Calculated properties

With PET-OMat-S (machine-learned potential), we obtain for Li2ReBr6 in R-3 (remark: not the ground state; doubtful: it includes the strain energy of another functional's geometry) a formation energy from the elements of -1.0 eV per atom.
Calculations on cubic GaPbSc3 in Pm-3m, cubic with PET-OMAD-S (machine-learned potential) yield a bulk modulus K of 56 GPa.
Calculations on tetragonal ordered CdS0.6Te0.4 in I-4m2, tetragonal with HSE06 yield a calculated Eg^dir of 1.371 eV.
With mBEEF, we obtain for monoclinic CsNaO2Pd in C2/m, monoclinic a calculated Eg^dir of 1.333 eV.